Calculations on Bi substituting for Se in 1T-PtSe2 (P-3m1) (1 in 18) with optB88-vdW (remark: doubtful: it includes the strain energy of another functional's geometry) yield a substitutional energy of 0.23 eV.

Calculations on Ir_Co in CoCuGa₃ (No. 156) (1/6 substitution) with PBE yield a substitutional energy of -0.37 eV.

Calculations on Zn substituting for Ni in TiNiSi2 (Pmmm) (1 in 8) with AM05 (remark: doubtful: it includes the strain energy of another functional's geometry) yield a substitutional energy of 0.73 eV.

With r²SCAN+D4+SOC, we obtain for Si substituting for Ga in In5Ga2AlSb8 (Amm2) (1 in 4) (remark: doubtful: it includes the strain energy of another functional's geometry) a substitutional energy of 1.40 eV.

With PBE+D3(BJ), we obtain for Se_S (site 1 of 6) in PdTiMoS₆ (No. 8) (1/30 substitution) a substitutional energy of 0.30 eV.

With PBE+D3(BJ), we obtain for Sb_Ta in TaVS₄ (No. 187) (1/4 substitution) a substitutional energy of 4.68 eV.

With PBE, we obtain for N_C (site 2 of 5) in SiC (No. 156) (1/20 substitution) a substitutional energy of -0.23 eV.

With MACE-MPA-0 (machine-learned potential), we obtain for As_S in BaSeS (No. 9) (1/8 substitution) a substitutional energy of 0.79 eV.

With PET-MAD-S 1.6 (machine-learned potential), we obtain for Nb_W in WO₃ (No. 204) (1/8 substitution) a substitutional energy of -0.02 eV.

Calculations on Se_N (site 1 of 4) in ordered Ga₀.₇₅Al₀.₂₅N (No. 156) (1/16 substitution) with PBE (remark: doubtful: it includes the strain energy of another functional's geometry) yield a substitutional energy of 3.86 eV.

With PET-MAD-S 1.6 (machine-learned potential), we obtain for Ga_Hf in SnHfO₄ (No. 65) (1/4 substitution) a substitutional energy of 7.61 eV.

With MACE-MPA-0 (machine-learned potential), we obtain for Zn_Cu (16-fold site) in AuBe5-type LuCu₅ (1/20 substitution) a substitutional energy of -0.27 eV.

With optB88-vdW, we obtain for In_Sn in TiSnS₂Se₂ (No. 156) (1/4 substitution) (remark: doubtful: it includes the strain energy of another functional's geometry) a substitutional energy of 0.02 eV.

Calculations on Zr_Ti in La₂TiBiO₆ (No. 146) (1/4 substitution) with PBEsol yield a substitutional energy of -0.80 eV.

With PBEsol, we obtain for Cr_V in Ti₃V₂Si₃ (No. 193) (1/8 substitution) a substitutional energy of 0.38 eV.

With optB88-vdW, we obtain for In_Si in Y₅Si₃ (No. 193) (1/12 substitution) (remark: doubtful: it includes the strain energy of another functional's geometry) a substitutional energy of 1.03 eV.